Simulation summary

ordered PbS0.25Se0.25Te0.5 in R-3m, Cl_Se defect, 1 in 4 by DFT (PBEsol) -> calculated widest gap near the Fermi level 0.231 eV, calculated gap between filled and empty levels 0.000 eV
Ba<sub>4</sub>ScNb<sub>3</sub>O<sub>12</sub> in Im-3m, No. 229, V<sub>Ba</sub><sup>0</sup> center, relative to the pure elements, supercell of 40 atoms by DFT (r2SCAN) -> formation energy 3.4 eV